Compound  Space group  System  observed  Theory  Result
rhombohedral Rb3Y2(AsO4)3  R-3c, #167  -  -  DFT (r2SCAN)  volume 17.4 Å³/atom
cubic ordered Hg0.25Cd0.75S  P-43m, #215  -  -  r2SCAN+rVV10  density 5.50 g/cm³; energy above competing phases 15 meV/atom; cohesive energy 2.75 eV/atom
monoclinic RuReO4  P21, #4  double counting: following, bands: r2scan, kelvin: 600  -  r2SCAN+DMFT at 600 K, paramagnetic  paramagnet's gap by DMFT 0.0 eV; mass enhancement by DMFT 1.02; electronic heat capacity coefficient γ by DMFT, per formula unit 6.6 mJ/(mol K²); paramagnet's largest lasting local moment along one axis by DMFT 0.05 μB; largest instantaneous local moment along one axis by DMFT 1.26 μB
tetragonal aluminum orthophosphate  I-4, #82  -  AlPO4 (phase not stated): formation enthalpy -1733.8 kJ/mol (single crystal, 298 K)  DFT (r2SCAN)  energy of formation -2.55 eV/atom
monoclinic Ti5O7  C2/m, #12  -  -  DFT (r2SCAN)  net moment 0.00 μB/atom
monoclinic BaTiP2  C2/m, #12  -  -  DFT (r2SCAN)  density 4.09 g/cm³; energy above competing phases 242 meV/atom; cohesive energy 4.41 eV/atom; states at Fermi level 0.09 per eV per atom
CoSn  P4/nmm  -  CoSn (P6/mmm): formation enthalpy -7 kcal/mol (298 K)  DFT (r2SCAN)  energy of formation 0.32 eV/atom
Sr2Be3Sc2SiO10  R3m  -  -  DFT (r2SCAN)  density 4.05 g/cm³; energy above competing phases 129 meV/atom; cohesive energy 6.32 eV/atom
monoclinic PdCrSe3  P21/c, #14  -  -  r2SCAN+rVV10  net moment 0.53 μB/atom
downeyite (selenium(IV) oxide)  -  no spin  -  r2SCAN+rVV10  calculated band gap 4.03 eV
tetragonal MgPdW2O8  P42/mmc, #131  (102) slab  -  DFT (r2SCAN)  surface energy 0.49 J/m2
KAl2SbO6  C2/m  -  -  r2SCAN+rVV10  net moment 0.00 μB/atom
monoclinic SnTeO4  P21/c, #14  -  -  r2SCAN+rVV10  net moment 0.00 μB/atom
monoclinic CuMoF5  C2/c, #15  -  -  r2SCAN+U  density 4.39 g/cm³; energy above competing phases 35 meV/atom
rhombohedral CsBeVS3  R3m, #160  -  -  DFT (r2SCAN)  volume 20.3 Å³/atom
rhombohedral HgCd2O3  R-3m, #166  (10-14) slab  -  DFT (r2SCAN)  surface energy 0.53 J/m2
half-Heusler ZrRuTe  -  -  -  DFT (r2SCAN)  calculated band gap 1.30 eV
BaZrWN4  R-3  -  -  DFT (r2SCAN)  calculated least direct gap 2.24 eV
monoclinic silicon(II) oxide  P21, #4  -  -  DFT (r2SCAN)  net moment 0.00 μB/atom
tetragonal Y3AlN4  P-421c, #114  -  -  DFT (r2SCAN)  volume 14.3 Å³/atom
Cu3HgS8  R-3  (21-31) surface  -  r2SCAN+rVV10  surface energy 0.56 J/m2
rhombohedral HfTa2C2  R-3m, #166  (01-18) slab  -  DFT (r2SCAN)  work function 3.56 eV
rhombohedral Nb2FeCo2Sb3  R3m, #160  (0001) slab  -  DFT (r2SCAN)  surface energy 0.21 J/m2
tetragonal Fe4AlGeSi3  P4mm, #99  -  -  DFT (r2SCAN)  shear modulus 145 GPa; Young's modulus 357 GPa